Computed values

At the DFT-PBEsol level, Ni2In-type calcium dihydride in #194 (started as Cmcm) shows a v$_t$ (polycrystal) of 4.101 km s⁻¹ and a Debye temperature derived from elastic moduli of 612.8 K.
At the r2SCAN-L level, Zr3Zn2In in P4/mmm shows a volume per atom of 19.6 Å³/atom.
According to DFT-r2SCAN, Al$_5$GaN$_6$ in #157 has an effective mass of electrons of 0.30 m₀.
At the MS-PBEl level, zinc fluorotitanate (ZnTiF$_6$) in #225 (-1.5% biaxial strain in the (001) plane) shows an energy difference ΔE with respect to the unstrained lattice of 5.001 meV/atom and a mean in-plane stress (negative in compression) of -3.497 GPa.
According to DFT-PBEsol, Zn$_2$Cd$_3$Se$_4$Te in #8 (at 4 GPa) has a frequency of the lowest Γ-point optical mode (negative values denote imaginary frequencies) of 29.20 1/cm.
At the DFT-PBEsol level, InHgPTe in #160 shows a frequency of the lowest Γ-point optical mode (negative values denote imaginary frequencies) of 27.69 1/cm.
At the DFT-PBEsol level, Al$_2$WTa in #6 shows a formation energy per atom of -0.14 eV atom⁻¹.
According to DFT-r2SCAN, CdCuAgGeSe$_4$ in #82 has a formation energy per atom of -0.39 eV atom⁻¹.
According to SOGGA, chalcopyrite zinc silicon nitride has an effective mass of electrons of 0.37 m₀.
At the DFT-r2SCAN level, Al$_3$TlInSb$_5$ in #44 shows a volume per atom of 32.0 Å³/atom.
At the MEAM (force field) level, CoMn$_3$ in #221 (remark: without LO-TO splitting) shows a top zone-centre optical mode of 216 1/cm.
According to DFT-HSE06, BiGaK$_2$O$_4$ in #10 has a volume per atom of 14.9 Å³/atom.